Simulation summary

When Cd on the In site (Cd$_{\mathrm{In}}$) in Mg$_6$In$_2$Ga (space group P-62m) (1 out of 6) is calculated with HSE06 (remark: doubtful), the N(E) within ~0.4 eV of E$_F$ is 0.271 states/eV per atom.
When Ir substituting for Rh in Rh2ZnGe (space group P4/mmm) (1 in 16) is calculated with r²SCAN+rVV10, the N(E) within ~0.4 eV of E$_F$ is 0.386 states/eV per atom.
We ran PBEsol on a neutral Ga monovacancy (v$_{\mathrm{Ga}}$) (site 2 of 2) in V$_{12}$AuGa$_3$ (space group Pmmm) (calculated in a cell of 32 atoms) and found that its N(E) within ~0.4 eV of E$_F$ is 1.328 states/eV per atom.
We ran PBEsol on Ga on the Co site (Ga$_{\mathrm{Co}}$) (next to 4 Al, 4 Co and 4 Ta) in Ta$_2$Co$_3$Al$_3$ (space group P-4m2) (1 out of 12) (remark: doubtful) and found that its N(E) within ~0.4 eV of E$_F$ is 0.874 states/eV per atom, its spin polarization near E$_F$ is -1.75 %, its total magnetic moment per cell is 1.246 Bohr magnetons and its maximum local spin moment is 0.954 Bohr magnetons.
When Ti3VS8 (space group Immm) is calculated with LDA, the N(E) within ~0.4 eV of E$_F$ is 0.509 states/eV per atom, the spin polarization near E$_F$ is 16.03 % and the maximum local spin moment is 0.441 Bohr magnetons.
When Hf4C3O (space group Cmmm) is calculated with v2-sregTM, the N(E) within ~0.4 eV of E$_F$ is 0.225 states/eV per atom.
When Ag substituting for W in WP2 (space group C2/m) (1 in 12) is calculated with r²SCAN+SOC, the N(E) within ~0.4 eV of E$_F$ is 0.318 states/eV per atom.
When P substituting for As in Ba2Pt6GeAs (space group R-3m) (1 in 4) is calculated with r²SCAN+rVV10, the N(E) within ~0.4 eV of E$_F$ is 0.364 states/eV per atom.
When neutral Ag on the In site (Ag$_{\mathrm{In}}$) (next to 7 Au and 1 In) in Au$_6$AgIn$_3$ (space group P2$_1$/m) (calculated in a cell of 40 atoms) is calculated with r2SCAN, the N(E) within ~0.4 eV of E$_F$ is 0.307 states/eV per atom.
We ran r2SCAN on a neutral Se monovacancy (V$_{\mathrm{Se}}$) (next to 3 In and 1 Mg) in MgIn$_5$Se$_8$ (space group I-4m2) (calculated in a cell of 28 atoms) and found that its N(E) within ~0.4 eV of E$_F$ is 0.194 states/eV per atom.
We ran OFR2 on Sc3InN2 (space group P63/mmc) and found that its N(E) within ~0.4 eV of E$_F$ is 0.327 states/eV per atom.
When Li on the Au site (Li$_{\mathrm{Au}}$) (12-fold site) in Au$_4$AgCu$_2$ (space group Pbam) (1 out of 16) is calculated with HSE06, the N(E) within ~0.4 eV of E$_F$ is 0.235 states/eV per atom.